Calculated properties

Vacancy-type Frank partial with interstitial K at its core, in silicon (Si) (Fd-3m, No. 227) (Burgers vector 1/3⟨111⟩, line along ⟨110⟩, fault plane (111), core structure: 5/7 ring, with every atom fourfold, one defect per 15.4 Å of line) was studied in r²SCAN (remark: this method missed its lab check), where its binding energy to the dislocation (positive = attractive) at a Fermi level 0.15 eV above the VBM equals 4.31 eV and its binding energy to the dislocation (positive = attractive) at a Fermi level 0.54 eV above the VBM equals 4.31 eV.